[r2SCAN+rVV10] polar orthorhombic (Pca21) Hf0.5Zr0.5O2 with Sn on 18.8% of the cation sites, zero stress, single Hf13Zr13Sn6O64 SQS, single domain, axis 1 ∥ long axis, axis 3 ∥ P (fluorite reference) (remark: not checked against measurements): elastic constant C44 = 88 GPa, elastic constant C55 = 68 GPa, elastic constant C66 = 120 GPa
[r2SCAN] B20 CoSi [P213], P on Si's site (remark: a doubtful electronic state; not checked against measurements): lowest principal value of the elastic dipole (positive if it expands the crystal) = -2.6 eV, middle principal value of the elastic dipole (positive if it expands the crystal) = -0.2 eV, highest principal value of the elastic dipole (positive if it expands the crystal) = -0.2 eV
[ωB97M(2)//PBE0-D3(BJ)] gas-phase reaction SnMe3(OtBu) → SnMe3(OH) + Me2C=CH2 (remark: not checked against measurements): reaction enthalpy at 298 K = 63.0 kJ/mol
[ωB97M-V/C-PCM//B3LYP-D4] the aqueous cleavage of the Si-N bond of Si(OSiH3)(NH2)2-NHSiH3 (a cluster model of silicon oxynitride) by HF with H3O⁺, 3 further explicit waters, etchant at 1 mol/L, its parts already together, associative path (remark: this method missed its lab check; probably overstates the barrier, as another protonated group would leave first; ωB97M-V's Si-N barriers are far below those from measured etch rates): Gibbs energy barrier at 25 °C (largest rise from the reactants or any minimum reached first) = 23.0 kJ/mol, log10 of the Eyring rate per bond in s⁻¹ (25 °C, 1 mol/L of preassociated etchant) = 8.8
[rev-vdW-DF2] the reaction CF3* → CF2* + F* on Mo(110) (remark: not checked against measurements): reaction energy (each species adsorbed separately) = -1.00 eV
[optB88-vdW//rev-vdW-DF2] adsorbed CH2C(C)CCHCHC on Ru(0001) (remark: the same calculation in rev-vdW-DF2 missed its lab check): formation energy (against CH4(g) and H2(g)) = 6.94 eV
[r2SCAN-D4//ωB97X-D3(BJ)] gaseous TeCl3, name: tellurium trichloride (remark: not checked against measurements): vertical ionization energy = 9.14 eV, adiabatic ionization energy = 7.91 eV, vertical electron affinity = 2.77 eV, anion vertical detachment energy = 3.64 eV
[r2SCAN+rVV10] free-standing 1T-ZrS2 monolayer with H at the S site (remark: depends on the cell's size; not checked against measurements): formation energy when neutral (from H2 gas and α-S) = 2.50 eV